Simulation summary

According to r²SCAN, an ordered alloy with Ta on 1 of 16 Mo sites in Mo (space group Im-3m) (neutral Mo15Ta cell of symmetry Pm-3m, in tension along [100], other stresses relaxed) (remark: not checked against measurements; earlier instabilities weren't tested; too small to tell from the k-mesh's error) has a relative change in ideal tensile strength (ITS) compared with the undoped material of -1.2 %. According to HSE06 on r2SCAN geometries, a Zn atom (neighbours O at 1.98, 1.98 and 2.00 Å; H at 1.69 Å; nearest metal Zn at 2.92 Å; 1.69 Å from the defect) at an O vacancy holding two H (charge +2; as one H on metal and a hydroxyl; the missing O was bonded to 2 In and 2 Zn; nearest metals Zn at 1.9 Å, Zn at 1.9 Å, In at 2.6 Å, In at 2.9 Å and Zn at 3.3 Å) in amorphous InZnO_x (In/Zn = 1/5) (remark: such values missed their lab check; a learned potential made the glass) has a ⁶⁷Zn quadrupolar coupling constant C_Q of 6.7 MHz and a η (EFG) of 0.31. According to r²SCAN, Y diffusion along the Σ5 (210)[001] symmetric tilt grain boundary in fcc Rh (remark: this method missed its lab check) has a migration energy of the Y–vacancy pair on Rh sites along [001] of 2.75 eV and a diffusion barrier of the Y interstitial or interstitialcy along [1-20] of 2.52 eV. At the HISS level, a C substitutional on O in rutile stannic oxide (N↑ − N↓ equivalent to 0 μB at q = +6 and 1 μB at q = +5) (remark: it has rearranged away from the named sites; the same atoms are lower as another defect; one charge is never the lowest (negative U); an unsure charge correction; from an extrapolated curve; such barriers missed their lab check, and real ones can be far lower) shows a Marcus electron-capture barrier, q = +6 of 0.21 eV and a ΔEb for h⁺ capture (Marcus), initial charge state +5 of 0.35 eV. At the r²SCAN level, a vacancy on the As sublattice in aluminum arsenide (N↑ − N↓ equivalent to 0 μB at q = +3 and 1 μB at q = +2) (remark: one charge is never the lowest (negative U); such values missed their lab check) shows an emission bandwidth at 0 K for electron capture by a center of charge +3 of 0.18 eV. At the r2SCAN+rVV10 level, the band of the O-C stretch of CH2 bonded to C and O (mixed with the bend of OH bonded to Si; the higher in wavenumber of 2 such; one mode per cell) at the reacting site after the step O-HfCl3* + glycol → O-HfCl2(OCH2CH2OH)* + HCl (earlier: HfCl4 binds at O-H and loses Cl as HCl) on Q³ α-cristobalite SiO2(101) surface (4.9 SiOH nm⁻²) (1.6 nm² per periodic cell) (remark: such values missed their lab check in r2SCAN+rVV10; the product may have lower forms) shows a vibrational frequency in the harmonic approximation of 1092 1/cm. According to r2SCAN+rVV10 on rev-vdW-DF2 geometries, an ordered monolayer of the phosphonic acid C6H7O3P (R-PO(OH)2 → RPO3H* + H*, R = phenyl, H* on a surface anion) on bare tetragonal SrTiO3(001), TiO2-ended (3.3 molecules/nm², 1 per cell) (remark: not checked against measurements) has a reaction energy per molecule relative to the uncoated surface and gas-phase molecules (negative = favorable) of -3.68 eV. According to HSE06 ΔSCF on r2SCAN+rVV10 geometries, a surface O atom (bonded to H and Hf, and to Al of the adsorbate; level with the adsorbate-free surface's top heavy atom) beside the adsorbed product of the step O-H* + AlCl3 → O-AlCl2* + HCl on amorphous HfO2 surface with OH at an areal density of 6.7 nm⁻² (θ = 0.84 nm⁻²) (remark: its lab check passed, but had no case like this; one small patch, and a learned potential made the glass; the product may have lower forms) has an EB(O 1s) (adsorbate-free surface E_vac = 0, calibrated to one experimental line) of 537.37 eV and an O 1s core-level shift with respect to the substrate line of 3.02 eV. According to r2SCAN+rVV10//rev-vdW-DF2, the elementary step CCHCHCHC* + * → CHCHC* + CHC* on Ir(100) (remark: not checked against measurements) has a reaction energy E_rxn, non-interacting separate adsorbates of -0.09 eV. According to ωB97M-V//r2SCAN+rVV10, the reaction Al* + F* + Hdmae(g) → Al(dmae)* + HF(g) (dmae = 2-dimethylaminoethoxide) at the added Al atom (originally bonded to 5 F) on α-AlF3(01-12) plus one AlF3 unit (1.92 nm² slab cell) (remark: not checked against measurements) has a reaction energy of ligand uptake of -1.18 eV. According to HSE06, Y on Al's site next to interstitial O in alpha-Al2O3 (space group R-3c) (charge -1, spin 1/2, about C1 symmetry, nucleus: Al with 6 O at 1.84 to 2.04 Å, 1.9 Å from the atom with the most spin) (remark: this charge is never the stable one; the isotropic part lacks core polarization) has a ²⁷Al isotropic hyperfine coupling constant of -11.8 MHz and a ²⁷Al anisotropic hyperfine constant b (A∥ = a + 2b) of 0.75 MHz. According to DD-PBE0 on HSE06 geometries, a pair made of a Hf substitutional on Zr and a F substitutional on O in monoclinic zirconium dioxide (charge 0, spin 1/2, on the O site with 3 Zr at a mean 2.09 Å, about C1 symmetry, nucleus: Zr with 7 O at 2.07 to 2.26 Å, 3.39 Å from the atom with the most spin) (remark: hardly checked against measurements for such a metal; the orbital term is left out, and may be large; the isotropic part lacks core polarization) has a b(⁹¹Zr) (axial hf coupling, A∥ = a + 2b) of 1.09 MHz.